Q: What does LDA+U give for a K-on-Ti substitution in anatase TiO2 (1 of 10 replaced) (remark: doubtful)?
A: The total magnetic moment per cell is 2.573 μB and the highest spin moment of any atom is 0.498 μB.

Q: What does r2SCAN+D3(BJ)-ATM give for the neutral H interstitial (H_{i}) in InGaBP3 (space group Cm) (36-atom simulation cell)?
A: The total magnetic moment per cell is 1 μB and the highest spin moment of any atom is 0.286 μB.

Q: What does PBEsol+SOC give for Hf substituting for Lu in Lu2Si2O7 (space group C2/m) (1 in 6)?
A: The total magnetic moment per cell is 0.914 μB and the largest absolute orbital contribution to an atom's magnetic moment is 0.145 μB.

Q: What does r2SCAN+D3(BJ) give for substitutional Cl on the O site (Cl_{O}) (site 3 of 4) in shortite Na2Ca2C3O9 (dopant: Cl, 5.56%)?
A: The total magnetic moment per cell is 1 μB and the highest spin moment of any atom is 0.218 μB.

Q: What does PBEsol+U give for substitutional Sc on the vanadium site (Sc_{V}) in tetragonal LaVO4 (space group I41/amd) (1-in-6 replacement) (remark: doubtful: the moment doesn't fit the electron count, so bands are partly filled on this k-mesh)?
A: The total magnetic moment per cell is 1.392 μB and the highest spin moment of any atom is 0.288 μB.

Q: What does WC give for substitutional Ge on the Al site (Ge_{Al}) in BiAlB2O6 (space group C2) (1-in-4 replacement)?
A: The total magnetic moment per cell is 1 μB and the highest spin moment of any atom is 0.556 μB.

Q: What does PBEsol give for substitutional S on the N site (S_{N}) in Sr4N2HBr (space group R-3m) (1-in-8 replacement) (remark: doubtful)?
A: The total magnetic moment per cell is 0.151 μB and the highest spin moment of any atom is 0.007 μB.

Q: What does PBEsol give for the neutral Lu vacancy (V_{Lu}) in Lu2TiO5 (space group C2/c) (32-atom simulation cell) (remark: doubtful: the cell isn't fully relaxed)?
A: The total magnetic moment per cell is 3 μB and the highest spin moment of any atom is 0.697 μB.

Q: What does PBEsol give for the neutral N vacancy (V_{N}) (next to 3 Al and 1 Sc) in ScAlN2 (space group R3m) (32-atom simulation cell) (remark: doubtful)?
A: The total magnetic moment per cell is 0.122 μB and the highest spin moment of any atom is 0.012 μB.

Task: estimate the HSE06 result for hexagonal Gd2O3.
Answer: total magnetic moment per cell 84 μB and highest spin moment of any atom 6.916 μB

Task: estimate the r2SCAN result for substitutional Pd on the Y site (Pd_{Y}) in wakefieldite (YVO4) (1-in-8 replacement).
Answer: total magnetic moment per cell 1 μB and highest spin moment of any atom 0.591 μB

Task: estimate the LDA result for a neutral Br vacancy (12-fold site) in layered antiperovskite Li7O2Br3 (space group I4/mmm) (24-atom cell).
Answer: total magnetic moment per cell 1 μB and highest spin moment of any atom 0.024 μB

Task: estimate the TM result for substitutional Hf on the Y site (Hf_{Y}) in YAG (Y3Al5O12) (1-in-12 replacement).
Answer: total magnetic moment per cell 1 μB and highest spin moment of any atom 0.447 μB

Task: estimate the HSE06 result for the neutral Mo vacancy (Vac_{Mo}) (site 2 of 2) in Mo3VSe8 (space group P-6m2) (36-atom simulation cell) (remark: doubtful).
Answer: total magnetic moment per cell 6.767 μB

Task: estimate the PBEsol result for C substituting for N (site 1 of 4) in InAl3N4 (space group P21) (1 in 16).
Answer: total magnetic moment per cell 1 μB and highest spin moment of any atom 0.379 μB

Q: What does DSH give for a neutral Cs vacancy in CsKO2 (space group C2/c) (32-atom cell)?
A: The total magnetic moment per cell is 1 μB.

Q: What does PBEsol give for Bi substituting for Se (site 4 of 4) in Cd2SeTe (space group Cm) (1 in 8) (remark: doubtful: the moment doesn't fit the electron count, so bands are partly filled on this k-mesh)?
A: The total magnetic moment per cell is 0.557 μB and the highest spin moment of any atom is 0.141 μB.

Q: What does r2SCAN+rVV10 give for the neutral Zr vacancy (V_{Zr}) (site 2 of 2) in Zn3Al2Zr3N8 (space group Cm) (32-atom simulation cell)?
A: The total magnetic moment per cell is 4 μB and the highest spin moment of any atom is 0.896 μB.

Task: estimate the r2SCAN result for substitutional Ir on the Zn site (Ir_{Zn}) in zinc-blende ZnS (1-in-16 replacement).
Answer: total magnetic moment per cell 3 μB and highest spin moment of any atom 1.746 μB

Task: estimate the r2SCAN result for substitutional Si on the O site (Si_{O}) (next to 1 Zr) in Ruddlesden-Popper Ba2ZrO4 (space group I4/mmm) (1-in-20 replacement).
Answer: total magnetic moment per cell 2 μB

Task: estimate the r2SCAN+D3(BJ)-ATM result for Ta substituting for Hf in vacancy-ordered double perovskite Rb2HfCl6 (space group Fm-3m) (1 in 4).
Answer: total magnetic moment per cell 1 μB and highest spin moment of any atom 0.640 μB

Q: What does r2SCAN give for substitutional Na on the Sn site (Na_{Sn}) in stannite-type Cu2ZnSnSe4 (1-in-4 replacement) (remark: doubtful)?
A: The total magnetic moment per cell is 0.015 μB and the highest spin moment of any atom is 0.001 μB.

Task: estimate the MS-B86bl result for substitutional C on the O site (C_{O}) (5-fold site) in YAP (YAlO3) (1-in-24 replacement).
Answer: total magnetic moment per cell 1.998 μB and highest spin moment of any atom 0.735 μB

Q: What does rSCAN give for the neutral Rb vacancy (V_{Rb}) in RbScF2Cl2 (space group P4/mmm) (24-atom simulation cell)?
A: The total magnetic moment per cell is 1 μB and the highest spin moment of any atom is 0.097 μB.